Within r2SCAN meta-GGA, a near-interface C dangling bond backed by three Si, SiO$_{2}$ on the polar faces of 4H-SiC, model 4 (0.8 Å into the 4H-SiC from interface 2, the C face, (000-1), of 4H-SiC against SiO2, total charge 0, reaction: C• + H2 → C-H + H) (remark: one path at one site in one model; only H's modes are counted; the same calculation in HSE06 missed its lab check) is found to have a forward-barrier shift from zero-point motion with hydrogen of -0.128 eV, a ΔZPE of the forward barrier for D of -0.090 eV, a zero-point correction to the reverse barrier with hydrogen of -0.090 eV, a zero-point energy correction to the reverse barrier for deuterium of -0.064 eV, a ΔE$_{ZPE}$ (reaction, H) of -0.038 eV and a ΔZPE of reaction for D of -0.027 eV. Within r2SCAN meta-GGA, a regular Al-O bond near the interface of Al2O3 on cation-terminated In0.5Ga0.5As(001) (1.3 Å into the amorphous Al2O3 from interface 1, the upper cation-terminated (001) face of In0.5Ga0.5As against Al2O3, total charge 0, reaction: among the atoms of Al-O + H2, a step that breaks Ga-O, O-Al, O-Al and H-H and forms Ga-H, In-O and O-H) (remark: one path at one site in one model; a more direct path may be much lower; the start differs between HSE06 and r2SCAN; only H's modes are counted, with one too many at the saddle; not checked against measurements) is found to have a forward-barrier shift from zero-point motion with hydrogen of 0.105 eV, a ΔZPE of the forward barrier for D of 0.074 eV, a zero-point correction to the reverse barrier with hydrogen of -0.014 eV, a zero-point energy correction to the reverse barrier for deuterium of -0.010 eV, a ΔE$_{ZPE}$ (reaction, H) of 0.119 eV and a ΔZPE of reaction for D of 0.084 eV.